Computed values

an independent-particle absorption spectrum (r2SCAN, shifted to HSE06's gap) gives monoclinic IrAsP (P2$_1$/c, monoclinic) (gap: HSE06, wavelength: 589, thickness: 500) a computed blueshift of the optical absorption onset from the electronic band gap of 0.50 eV, a polarization anisotropy of the absorption onset of 0.20 eV, an absorption coefficient at 589 nm of 7.05 per μm, a theoretical maximum solar cell efficiency for a film 500 nm thick of 17.6 %, a n at 589 nm of 4.86 and a birefringence at a wavelength of 589 nm of 0.614.
an independent-particle absorption spectrum (r2SCAN+rVV10, shifted to HSE06's gap) predicts that antimonselite (Sb$_2$Se$_3$) (gap: HSE06, wavelength: 589, thickness: 500) has a computed blueshift of the optical absorption onset from the electronic band gap of 0.10 eV, a polarization anisotropy of the absorption onset of 0.21 eV, an absorption coefficient at 589 nm of 26.11 per μm, a theoretical maximum solar cell efficiency for a film 500 nm thick of 29.7 %, a n at 589 nm of 5.35 and a birefringence at a wavelength of 589 nm of 1.697. In the lab, it shows a refractive index of 4.05 (at 1550 nm, crystalline state, ellipsometry).
an independent-particle absorption spectrum (r2SCAN, shifted to G0W0's gap) gives hexagonal MoSi$_2$P$_4$ (P6$_3$/mmc, hexagonal) (gap: G0W0, wavelength: 808, thickness: 500) a computed blueshift of the optical absorption onset from the electronic band gap of 0.02 eV, a n at 808 nm of 3.62 and a birefringence at a wavelength of 808 nm of 0.402.
an independent-particle absorption spectrum (r2SCAN+rVV10, shifted to HSE06's gap) gives NbSe2Cl2 (C2/m) (gap: HSE06, wavelength: 589, thickness: 500) a computed blueshift of the optical absorption onset from the electronic band gap of 0.30 eV, a polarization anisotropy of the absorption onset of 1.14 eV, an absorption coefficient at 589 nm of 1.06 per μm, a theoretical maximum solar cell efficiency for a film 500 nm thick of 19.9 %, a n at 589 nm of 2.80 and a birefringence at a wavelength of 589 nm of 0.321.
an independent-particle absorption spectrum (r2SCAN+rVV10, shifted to HSE06's gap) predicts that tetragonal Ag$_2$HgI$_4$ (gap: HSE06, wavelength: 450, thickness: 500) has a computed blueshift of the optical absorption onset from the electronic band gap of 0.03 eV, a n at 450 nm of 2.68 and a birefringence at a wavelength of 450 nm of 0.032.
an independent-particle absorption spectrum (r2SCAN+rVV10, shifted to G0W0's gap) gives Ag2In2GeS6 (Cc) (gap: G0W0, wavelength: 589, thickness: 500) a computed blueshift of the optical absorption onset from the electronic band gap of 0.25 eV, a n at 589 nm of 2.58 and a birefringence at a wavelength of 589 nm of 0.049.
an independent-particle absorption spectrum (r2SCAN+U, shifted to HSE06's gap) gives Li5Fe3O8 (F222) (gap: HSE06, wavelength: 589, thickness: 500) a computed blueshift of the optical absorption onset from the electronic band gap of 0.12 eV, a n at 589 nm of 2.96 and a birefringence at a wavelength of 589 nm of 0.304.
an independent-particle absorption spectrum (r2SCAN+U, shifted to HSE06's gap) predicts that cubic CsFeO$_2$ (gap: HSE06, wavelength: 589, thickness: 500) has a computed blueshift of the optical absorption onset from the electronic band gap of 0.09 eV, a polarization anisotropy of the absorption onset of 0.00 eV, an absorption coefficient at 589 nm of 0.00 per μm, a theoretical maximum solar cell efficiency for a film 500 nm thick of 0.0 % and an Abbe number (ν$_d$) of 24.2.